formula	space group	functional	remark	V/N [Å³/atom]
orthorhombic Zr2Ta2CoIrSi4	C222	HSE12s	doubtful	16.3
tetragonal MoSbBi	I4/mmm	r2SCAN+D3(BJ)	-	25.1
monoclinic Cd3In2GaP3Se3	Cm	rMS-RPBEl	-	26.7
HfTi2O	Cmmm	HSE06	-	14.4